Simulation summary

Compound & Case & Theory & Computed direct gap E$_{g}$^dir [eV] \\
\hline
olivine-type cadmium orthogermanate & with r2SCAN cell and atomic positions & HSE06 with spin-orbit coupling & 2.81 \\